Simulation summary

We ran HSE06 hybrid DFT on a Si vacancy with added H near the interface of SiO2 on 4H-SiC(11-20) (2.3 Å deep in the 4H-SiC, measured from interface 1) (remark: one site in one model; the passivant doesn't stay bonded at the defect; the defect moves or rebonds away from this site; its rebonding leaves an atom further out short of a bond; its depth differs with its charge; this method missed its lab check) and found that its Fermi contact term of the C-13 hyperfine interaction on the highest-spin-density atom, charge state +2 is 107.2 MHz.